Q: What does PBE give for NaTe2O6 in Fd-3m (remark: without LO-TO splitting)?
A: The maximum zone-center phonon frequency (no LO-TO splitting) is 560 cm⁻¹.

Task: estimate the PBEsol result for Cs2Ga2Br3Cl3 in Fmm2.
Answer: effective mass of electrons 0.28 m0

Q: What does SevenNet-0 (machine-learned potential) give for InNi2Sb in P-6m2 (remark: without LO-TO splitting)?
A: The maximum zone-center phonon frequency (no LO-TO splitting) is 215 cm⁻¹.

Task: estimate the r2SCAN result for Th2Cu in I4/mcm (using the Th2Au cell parameters) (remark: without LO-TO splitting).
Answer: maximum zone-center phonon frequency (no LO-TO splitting) 111 cm⁻¹

Q: What does revTPSS give for WSb in P63/mmc (using the CrSb cell parameters)?
A: The average DOS within approximately ±0.2 eV of the Fermi level is 1.039 states/eV per atom.

Q: What does RPBE give for SrZn2Sb2 in P-3m1 (remark: doubtful)?
A: The average DOS within approximately ±0.2 eV of the Fermi level is 0.033 states/eV per atom.

Task: estimate the PBEsol result for Sn2P in I41/amd ((001) plane strained biaxially by +2.25%).
Answer: a-axis lattice constant 5.606 Å, length of lattice vector c 8.933 Å, volumetric mass density 6.350 g cm⁻³, mean nearest-neighbour (NN) spacing 2.721 Å, minimum first-shell distance around Sn 2.721 Å and d_max from Sn to its first coordination shell 3.072 Å

Task: estimate the AM05 result for La2FeScO6 in P4/mmm.
Answer: average DOS within approximately ±0.2 eV of the Fermi level 0.392 states/eV per atom and near-E_F spin polarization -76.13 %

Q: What does r2SCAN give for orthorhombic YCrO3 (remark: not the ground state)?
A: The computed band gap is 2.03 eV.

Q: What does PBEsol give for Ag2CoAl in Fm-3m?
A: The magnetization M is 0.34 Bohr magnetons per atom.

Q: What does PBEsol give for ScGaO3 in P63/mmc?
A: The atomic volume is 11.0 A^3/atom.

Task: estimate the optB88-vdW result for KCdCl3 in Pm-3m (remark: doubtful).
Answer: m_h* (harmonic average over directions) 0.646 m0